crystal; symmetry; system; method; remark; log₁₀ solubility of I (I/host atomic ratio) at 100 °C; log₁₀ solubility of I (I/host atomic ratio) at 400 °C; log₁₀ solubility of I (I/host atomic ratio) at 800 °C
Al (aluminum); Fm-3m, cubic; interstitial I, I on the Al site with the host atom pushed off it, p(I2) = 1 bar, assuming no compound formation; r2SCAN+rVV10 on rescaled r2SCAN geometries; "not checked against measurements; the small cell strains the interstitial, raising its energy"; -89.2; -50.9; -33.1
TiSi2 (titanium disilicide); Fddd, orthorhombic; interstitial I, I on the Si site with the host atom pushed off it, p(I2) = 1 bar, assuming no compound formation; RPBE on rescaled r2SCAN geometries; "not checked against measurements; the small cell strains the interstitial, raising its energy"; -73.9; -43.3; -29.0
W (tungsten); Pm-3n, cubic; I–vacancy complex, energetically preferred inequivalent W site, equilibrium vacancies, partial pressures of HI and H2 both 1 bar, compound formation excluded; r2SCAN+rVV10 on rescaled r2SCAN geometries; not checked against measurements; -72.9; -42.7; -28.7